{"formula": "ligand-exchange intermediate for MoO2I2(g) + BH3(g) → MoH(O)2I(g) + BH2I(g)", "case": "singlet, whose only reacting bonds are the old Mo-I and the new Mo-H, off the path", "xc": "ωB97X-D3(BJ)", "B–I distance (bond formed in the reaction) [Å]": 3.89, "MBO of the B–I bond that forms in the reaction": 0.00}